First-principles data

Within r2SCAN meta-GGA, Ca2GaAlO5 (Ima2) is found to have a shear modulus of 76 GPa and a Young's modulus of 196 GPa.
Within r²SCAN+rVV10, PtHgSb (F-43m) is found to have a shear modulus of 17 GPa and a Young's modulus of 47 GPa.
Within r²SCAN+rVV10, Bi6CdTe4 (P-3m1) is found to have a shear modulus of 11 GPa and a Young's modulus of 31 GPa.
Within r2SCAN meta-GGA, Sr2LaAlGe2O9 (P3m1) is found to have a shear modulus of 133 GPa and a Young's modulus of 325 GPa.
GaAs5 (Pbam) was studied in r²SCAN+rVV10, where its shear modulus equals 16 GPa and its Young's modulus equals 40 GPa.
Within r2SCAN meta-GGA, Tb3Cu3Sb4 (I-43d) is found to have a shear modulus of 56 GPa and a Young's modulus of 137 GPa.
Within r²SCAN+U, ζ-V2O5 is found to have a shear modulus of 38 GPa and a Young's modulus of 95 GPa.
Gd2W3O12 (Ia-3d) was studied in r2SCAN meta-GGA, where its shear modulus equals 16 GPa and its Young's modulus equals 40 GPa.
Within r2SCAN meta-GGA, Sc7Ti4N12 (C2/m) is found to have a shear modulus of 166 GPa and a Young's modulus of 395 GPa.
Within r²SCAN+rVV10, Cs4GeTe4 (P-43n) is found to have a shear modulus of 5 GPa and a Young's modulus of 12 GPa.
Within r²SCAN+rVV10, SmOBr (P4/nmm) is found to have a shear modulus of 29 GPa and a Young's modulus of 70 GPa.
Within r²SCAN+rVV10, Pd6TeO8 (Fm-3m) is found to have a shear modulus of 37 GPa and a Young's modulus of 103 GPa.